[DFT (r2SCAN)] La5Sb (space group Cmmm, no. 65): logarithmic volume derivative of the magnetic moment = 21.4, bulk modulus = 37.3 GPa
[DFT (r2SCAN)] La3Ir4Sn4 (space group I-43m, no. 217): logarithmic volume derivative of the magnetic moment = 0.33, bulk modulus = 123 GPa